Calculated properties

Sc4TiTe3 in #221 by DFT-PBEsol (remark: doubtful) → largest spin moment on one atom 0.465 μB
CsMnFeCl6 in #149 by DFT-PBEsol (remark: not the ground state) → largest spin moment on one atom 4.159 μB
V3Se2Te4 in #187 by hybrid DFT (HSE06) → largest spin moment on one atom 1.472 μB
Na3CrBr6 in #163 by r2SCAN+rVV10 → largest spin moment on one atom 2.872 μB